DFT results

The (010) surface of Sc6Sb5Se (C2/m) (ending in Sc2Sb2 over Sc2SbSe) was studied in DFT-r2SCAN, where its γ_surf equals 1.12 J m-2.